Simulation summary

GGA-PBEsol run on LiNi2Al4 (space group R-3m), wavelength: 800, thickness: 10 finished: a* = -1, CIELAB b* = -18, C* value in CIELAB colour space = 18, flat-surface absorptance averaged over the solar spectrum = 32 %, light transmittance τv of a layer of thickness 10 nm under daylight illumination = 40 %, hyperbolic bandwidth = 0.00 eV